Computed values

MnP4O11 [P21/c, no. 14]; r2SCAN+U (remark: the magnetic order is undecided); magnetization M: 0.00 μB per atom
MgMn2Ni9 [P4/mmm, no. 123]; r2SCAN meta-GGA; calculated energy band gap: 0.00 eV